compound  symmetry  method  result
tetragonal Pb12Ta9O20F29  I4/m, tetragonal  r²SCAN  m*_DOS (electrons) 5.6 m0; Nc at 300 K 3.3e+20 per cm³; CB1–CB2 separation 0.00 eV; hole effective mass 5.5 m0; density of states effective mass of holes 7.5 m0; NV (300 K) 5.2e+20 per cm³
SrAgCdF6  C2  r²SCAN  m*_DOS (electrons) 10 m0; Nc at 300 K 8.5e+20 per cm³; CB1–CB2 separation within the CBM spin channel 2.88 eV; separation between Ec↑ and Ec↓ 2.89 eV; hole effective mass 13 m0; density of states effective mass of holes 13 m0
cubic ordered Cd0.75Zn0.25F2  Pm-3m, cubic  r²SCAN  m*_DOS (electrons) 0.40 m0; Nc at 300 K 6.4e+18 per cm³; CB1–CB2 separation 4.74 eV; hole effective mass 2.9 m0; density of states effective mass of holes 7.9 m0; NV (300 K) 5.6e+20 per cm³
monoclinic Lu4Al2O9  P2_1/c, monoclinic  r²SCAN  m*_DOS (electrons) 0.42 m0; Nc at 300 K 6.9e+18 per cm³; CB1–CB2 separation 1.11 eV; hole effective mass 11 m0; density of states effective mass of holes 14 m0; NV (300 K) 1.3e+21 per cm³
monoclinic C14H8Cl2N2O2  P2_1/c, monoclinic  r2SCAN+rVV10  m*_DOS (electrons) 11 m0; Nc at 300 K 9.3e+20 per cm³; CB1–CB2 separation 0.00 eV; density of states effective mass of holes 20 m0; NV (300 K) 2.2e+21 per cm³; energy spacing of the two uppermost valence bands 0.00 eV
trigonal Na3OsO5  P3_121, trigonal  r²SCAN  m*_DOS (electrons) 18 m0; Nc at 300 K 1.9e+21 per cm³; CB1–CB2 separation within the CBM spin channel 0.00 eV; hole effective mass 43 m0; density of states effective mass of holes 18 m0; NV (300 K) 1.9e+21 per cm³
CeMgInBr6  P-31c  r2SCAN+U  m*_DOS (electrons) 30 m0; Nc at 300 K 4.2e+21 per cm³; CB1–CB2 separation within the CBM spin channel 0.00 eV; separation between Ec↑ and Ec↓ 0.85 eV; density of states effective mass of holes 13 m0; NV (300 K) 1.2e+21 per cm³
monoclinic BaAg8S5  P2_1/m, monoclinic  r²SCAN  m*_DOS (electrons) 0.34 m0; Nc at 300 K 4.9e+18 per cm³; CB1–CB2 separation 0.21 eV; hole effective mass 0.69 m0; density of states effective mass of holes 0.67 m0; NV (300 K) 1.4e+19 per cm³
monoclinic MnP4O11  P2_1/c, monoclinic  r2SCAN+U  m*_DOS (electrons) 0.34 m0; Nc at 300 K 5e+18 per cm³; CB1–CB2 separation within the CBM spin channel 0.13 eV; separation between Ec↑ and Ec↓ 0.16 eV; hole effective mass 25 m0; density of states effective mass of holes 13 m0
rhombohedral K4La3NpSe8  R-3m, rhombohedral  r2SCAN+rVV10  m*_DOS (electrons) 0.43 m0; Nc at 300 K 7.1e+18 per cm³; CB1–CB2 separation within the CBM spin channel 0.05 eV; separation between Ec↑ and Ec↓ 0.15 eV; hole effective mass 2.8 m0; density of states effective mass of holes 3.2 m0
monoclinic Fe2InO4  Cm, monoclinic  r2SCAN+U  m*_DOS (electrons) 0.97 m0; Nc at 300 K 2.4e+19 per cm³; CB1–CB2 separation within the CBM spin channel 0.16 eV; hole effective mass 5.7 m0; density of states effective mass of holes 6.6 m0; NV (300 K) 4.3e+20 per cm³
triclinic C12H16Cl2N2Si  P-1, triclinic  r2SCAN+rVV10  m*_DOS (electrons) 13 m0; Nc at 300 K 1.1e+21 per cm³; CB1–CB2 separation 0.22 eV; hole effective mass 4.6 m0; density of states effective mass of holes 6.8 m0; NV (300 K) 4.5e+20 per cm³
triclinic NaCaFe2Cl8  P-1, triclinic  r2SCAN+U+rVV10  m*_DOS (electrons) 8.0 m0; Nc at 300 K 5.6e+20 per cm³; CB1–CB2 separation within the CBM spin channel 1.63 eV; hole effective mass 31 m0; density of states effective mass of holes 12 m0; NV (300 K) 1e+21 per cm³
trigonal RbLi2ScSb2  P-3m1, trigonal  r2SCAN+rVV10  m*_DOS (electrons) 6.2 m0; Nc at 300 K 3.9e+20 per cm³; CB1–CB2 separation 0.00 eV; hole effective mass 0.44 m0; density of states effective mass of holes 1.8 m0; NV (300 K) 6.1e+19 per cm³
rhombohedral RbRa2Ni2F9  R3m, rhombohedral  r2SCAN+U  m*_DOS (electrons) 13 m0; Nc at 300 K 1.2e+21 per cm³; CB1–CB2 separation within the CBM spin channel 0.05 eV; separation between Ec↑ and Ec↓ 0.03 eV; density of states effective mass of holes 33 m0; NV (300 K) 4.8e+21 per cm³
triclinic C18H30N8NiO10  P-1, triclinic  r2SCAN+rVV10  m*_DOS (electrons) 6.0 m0; Nc at 300 K 3.7e+20 per cm³; CB1–CB2 separation within the CBM spin channel 0.26 eV; separation between Ec↑ and Ec↓ 0.00 eV; hole effective mass 38 m0; density of states effective mass of holes 8.0 m0
triclinic C24H22CoN8O4S2  P-1, triclinic  r2SCAN+rVV10  m*_DOS (electrons) 4.1 m0; Nc at 300 K 2.1e+20 per cm³; CB1–CB2 separation within the CBM spin channel 0.02 eV; separation between Ec↑ and Ec↓ 0.04 eV; hole effective mass 49 m0; density of states effective mass of holes 8.9 m0
NaLi3V4O12  C2  r²SCAN  m*_DOS (electrons) 15 m0; Nc at 300 K 1.5e+21 per cm³; CB1–CB2 separation 0.01 eV; hole effective mass 5.2 m0; density of states effective mass of holes 6.5 m0; NV (300 K) 4.2e+20 per cm³
monoclinic BaIn2P2  P2_1/c, monoclinic  r2SCAN+rVV10  m*_DOS (electrons) 1.3 m0; Nc at 300 K 3.6e+19 per cm³; CB1–CB2 separation 0.00 eV; hole effective mass 0.74 m0; density of states effective mass of holes 1.8 m0; NV (300 K) 5.9e+19 per cm³
PbPtBr6  C2/c  r2SCAN+rVV10  m*_DOS (electrons) 2.2 m0; Nc at 300 K 8e+19 per cm³; CB1–CB2 separation 0.02 eV; hole effective mass 5.0 m0; density of states effective mass of holes 9.4 m0; NV (300 K) 7.3e+20 per cm³
tetragonal Tl2MoOF5  I4mm, tetragonal  r2SCAN+U+rVV10  m*_DOS (electrons) 3.8 m0; Nc at 300 K 1.9e+20 per cm³; CB1–CB2 separation within the CBM spin channel 0.00 eV; separation between Ec↑ and Ec↓ 0.60 eV; hole effective mass 19 m0; density of states effective mass of holes 15 m0
monoclinic FeAs4  C2/c, monoclinic  r²SCAN  m*_DOS (electrons) 0.68 m0; Nc at 300 K 1.4e+19 per cm³; CB1–CB2 separation 0.03 eV; hole effective mass 1.0 m0; density of states effective mass of holes 2.2 m0; NV (300 K) 7.9e+19 per cm³
Sr2CmO4  Pbam  r²SCAN  m*_DOS (electrons) 4.5 m0; Nc at 300 K 2.4e+20 per cm³; CB1–CB2 separation within the CBM spin channel 0.13 eV; hole effective mass 3.5 m0; density of states effective mass of holes 7.0 m0; NV (300 K) 4.7e+20 per cm³
CdP4O11  P-1  r²SCAN  m*_DOS (electrons) 0.55 m0; Nc at 300 K 1e+19 per cm³; CB1–CB2 separation 1.20 eV; hole effective mass 4.4 m0; density of states effective mass of holes 6.5 m0; NV (300 K) 4.1e+20 per cm³
triclinic RbKSnSe2S  P-1, triclinic  r2SCAN+rVV10  m*_DOS (electrons) 0.43 m0; Nc at 300 K 7e+18 per cm³; CB1–CB2 separation 0.41 eV; hole effective mass 3.6 m0; density of states effective mass of holes 5.3 m0; NV (300 K) 3.1e+20 per cm³
orthorhombic NbVO4  Cmm2, orthorhombic  r2SCAN+U  m*_DOS (electrons) 1.4 m0; Nc at 300 K 4e+19 per cm³; CB1–CB2 separation within the CBM spin channel 0.30 eV; hole effective mass 3.2 m0; density of states effective mass of holes 3.1 m0; NV (300 K) 1.4e+20 per cm³
triclinic GaC3H7S2  P-1, triclinic  r2SCAN+rVV10  m*_DOS (electrons) 0.89 m0; Nc at 300 K 2.1e+19 per cm³; CB1–CB2 separation 0.82 eV; hole effective mass 4.0 m0; density of states effective mass of holes 6.3 m0; NV (300 K) 3.9e+20 per cm³
orthorhombic Cu2O(SO4)  Pnnm, orthorhombic  r²SCAN  m*_DOS (electrons) 5.3 m0; Nc at 300 K 3.1e+20 per cm³; CB1–CB2 separation within the CBM spin channel 0.02 eV; hole effective mass 39 m0; density of states effective mass of holes 22 m0; NV (300 K) 2.6e+21 per cm³
natrotantite (Na2Ta4O11)  -  r²SCAN  m*_DOS (electrons) 6.6 m0; Nc at 300 K 4.3e+20 per cm³; CB1–CB2 separation 0.00 eV; hole effective mass 3.8 m0; density of states effective mass of holes 5.8 m0; NV (300 K) 3.5e+20 per cm³
monoclinic C16H18  C2/c, monoclinic  r2SCAN+rVV10  m*_DOS (electrons) 3.1 m0; Nc at 300 K 1.4e+20 per cm³; CB1–CB2 separation 0.00 eV; hole effective mass 26 m0; density of states effective mass of holes 22 m0; NV (300 K) 2.5e+21 per cm³
SrBePaN3  P21/m  r²SCAN  m*_DOS (electrons) 3.3 m0; Nc at 300 K 1.5e+20 per cm³; CB1–CB2 separation 0.10 eV; hole effective mass 1.5 m0; density of states effective mass of holes 3.4 m0; NV (300 K) 1.6e+20 per cm³
SrCaYRuO6  Pc  r²SCAN  m*_DOS (electrons) 10 m0; Nc at 300 K 8.5e+20 per cm³; CB1–CB2 separation within the CBM spin channel 0.00 eV; hole effective mass 16 m0; density of states effective mass of holes 15 m0; NV (300 K) 1.4e+21 per cm³